Simulation summary

Compound & Space group & System & Method & Result \\
\hline
Na2ScBiSe2S2 & P2/m & +1.5% biaxial strain in the (001) plane, other dimensions held & LAK & calculated band gap E$_{g}$ 2.12 eV \\
Pd$_{6}$CoAl$_{2}$ & Fmmm & - & LDA & magnetic moment per atom 0.24 Bohr magnetons per atom \\
Sn2S3Se & P3m1 & +3% biaxial strain in the (0001) plane & r2SCAN+rVV10 & m$_{e}$* 0.39 m_0 \\
Pt$_{5}$Ru$_{2}$Al$_{7}$ & Cmmm & - & r²SCAN & mean atomic volume 13.9 Å3/atom \\
Fr$_{3}$CuAg$_{2}$Sb$_{2}$ & C2/m & - & DSH & calculated E$_{g}$^dir 2.056 eV \\
Ta$_{2}$MoO$_{6}$ & P$\bar{3}$1m & - & vdW-DF2 & enthalpy of formation -2.69 eV atom⁻¹ \\
YNi$_{3}$Si$_{2}$ & P6/mmm & - & HSE06 & B$_{0}$ 163 GPa \\
CoPtPd$_{2}$Si$_{5}$ & P3m1 & uniaxial [0001] strain of +1.5% & HSE06 & mean atomic volume 15.1 Å3/atom \\